DFT results

Task: estimate the rVV10 result for hexagonal GeSb4Te7 [P-3m1] (+1.5% uniaxial strain along [11-20], other dimensions held) (remark: without LO-TO splitting).
Answer: highest Γ-point phonon frequency 156 cm-1

Task: estimate the PBEsol result for ZrTiAg [I4mm] (remark: without LO-TO splitting).
Answer: highest Γ-point phonon frequency 249 cm-1

Task: estimate the r²SCAN result for B2PSb [R3m] (uniaxial strain ε = +0.5% along [0001]) (remark: without LO-TO splitting).
Answer: highest Γ-point phonon frequency 778 cm-1

Q: What does r²SCAN give for Ge2BiSbSe5 [Cm] (remark: without LO-TO splitting)?
A: The highest Γ-point phonon frequency is 207 cm-1.

Task: estimate the PBEsol result for BeHg3TeS3 [R3m] (uniaxial strain ε = -0.8% along [1-100]) (remark: without LO-TO splitting).
Answer: highest Γ-point phonon frequency 509 cm-1

Task: estimate the HSE06 result for lithium metatitanate (Li2TiO3) [Cmmm] (remark: without LO-TO splitting).
Answer: highest Γ-point phonon frequency 678 cm-1

Q: What does HSE12s give for Pd2RhIn3 [P-3m1] (remark: without LO-TO splitting)?
A: The highest Γ-point phonon frequency is 162 cm-1.

Q: What does vdW-DF-cx give for LiCuS [P6_3/mmc] (remark: without LO-TO splitting)?
A: The highest Γ-point phonon frequency is 413 cm-1.

Task: estimate the PBEsol result for In2TeSeH2 [P-6m2] (remark: without LO-TO splitting).
Answer: highest Γ-point phonon frequency 696 cm-1

Task: estimate the HSE06 result for In3GaAs4 [P-4m2] (in the In3GaSb4 lattice) (remark: without LO-TO splitting).
Answer: highest Γ-point phonon frequency 198 cm-1

Q: What does r2SCAN+D3(BJ)-ATM give for SnGe2SiS8 [P-4] (remark: without LO-TO splitting)?
A: The highest Γ-point phonon frequency is 535 cm-1.

Task: estimate the HSE06 result for SnSi4C [Imm2] (remark: without LO-TO splitting).
Answer: highest Γ-point phonon frequency 573 cm-1

Task: estimate the PBEsol result for Mg3CdO4 [Pmmm] (remark: without LO-TO splitting).
Answer: highest Γ-point phonon frequency 570 cm-1

Q: What does PET-OMAD-S (machine-learned potential) give for AgTlS [Pnma] (remark: without LO-TO splitting)?
A: The highest Γ-point phonon frequency is 274 cm-1.

Task: estimate the PBEsol result for WRu5Si4 [P4/mmm] (remark: without LO-TO splitting).
Answer: highest Γ-point phonon frequency 467 cm-1

Q: What does r²SCAN give for Ga7NAs6 [I-4m2] (remark: without LO-TO splitting)?
A: The highest Γ-point phonon frequency is 421 cm-1.

Q: What does r²SCAN give for W3Te4 [P6_3/m] (+3% [1-100] uniaxial strain, lateral dimensions fixed) (remark: without LO-TO splitting)?
A: The highest Γ-point phonon frequency is 210 cm-1.

Task: estimate the r²SCAN result for Sc7In [Fm-3m] (remark: without LO-TO splitting).
Answer: highest Γ-point phonon frequency 233 cm-1

Task: estimate the PBEsol result for Zr2Au2GaAl [P-6m2] (remark: without LO-TO splitting).
Answer: highest Γ-point phonon frequency 321 cm-1

Task: estimate the PBEsol result for half-Heusler TiCoAs (external pressure of 12 GPa) (remark: without LO-TO splitting).
Answer: highest Γ-point phonon frequency 325 cm-1

Q: What does PBEsol give for PoAlGaO4 [I-4m2] (remark: without LO-TO splitting)?
A: The highest Γ-point phonon frequency is 800 cm-1.

Task: estimate the r2SCAN+D3(BJ) result for LaSbS2F2 [Pmn2_1] (remark: without LO-TO splitting).
Answer: highest Γ-point phonon frequency 382 cm-1

Task: estimate the PBEsol result for Nb2AsP [Pc] (remark: without LO-TO splitting).
Answer: highest Γ-point phonon frequency 374 cm-1

Q: What does r²SCAN give for BaSr3O4 [Pm-3m] (+1% biaxial strain in the (001) plane) (remark: without LO-TO splitting)?
A: The highest Γ-point phonon frequency is 310 cm-1.

Task: estimate the MACE-MPA-0 (machine-learned potential) result for Zr2Ti2CoIrSi4 [C222] (remark: without LO-TO splitting).
Answer: highest Γ-point phonon frequency 468 cm-1

Q: What does PET-OMAD-S (machine-learned potential) give for Cu2CdGeS2Se2 [Fmm2] (-2.4% biaxial strain in the (001) plane) (remark: without LO-TO splitting)?
A: The highest Γ-point phonon frequency is 340 cm-1.

Task: estimate the HISS result for niobium hemicarbide (Nb2C) [P-3m1] ((10-10) plane strained biaxially by +2.4%) (remark: without LO-TO splitting).
Answer: highest Γ-point phonon frequency 668 cm-1

Q: What does SevenNet-0+D3(BJ) (machine-learned potential) give for chalcopyrite ZnSiSb2 ((100) plane strained biaxially by -0.5%) (remark: without LO-TO splitting)?
A: The highest Γ-point phonon frequency is 323 cm-1.

Task: estimate the PBEsol result for Y4Se3S3 [Pmc2_1] (remark: without LO-TO splitting).
Answer: highest Γ-point phonon frequency 308 cm-1

Task: estimate the rev-vdW-DF2 result for Te2Se [R3m] (remark: without LO-TO splitting).
Answer: highest Γ-point phonon frequency 194 cm-1

Task: estimate the r²SCAN result for Zr3PdPt2Zn3In3 [Imm2] (external pressure of 10 GPa) (remark: without LO-TO splitting).
Answer: highest Γ-point phonon frequency 230 cm-1

Q: What does PET-OMat-S (machine-learned potential) give for LaYRhPd [Amm2] (remark: without LO-TO splitting)?
A: The highest Γ-point phonon frequency is 155 cm-1.